Simulation summary

hydroxylated α-cristobalite SiO2(101) (single silanols, 4.9 OH/nm²), band of the Si-O stretch of OH bonded to Si (mixed with the motion of the slab's own bonds; bend of OH bonded to Si; the higher in wavenumber of 2 such; 4 modes per cell) at the reacting site before the step Ga-O-H* + HfCl4 → Ga-O-HfCl3* + HCl (earlier: GaMe3 binds at O-H and loses Me as CH4, then H2O replaces the grafted group's Me with OH, releasing CH4 (twice)), slab model with a cell area of 1.6 nm²
functional: DFT (PBEsol)
remark: another conformer than in r2SCAN+rVV10
bond length averaged over the stretching bonds: 1.635 Å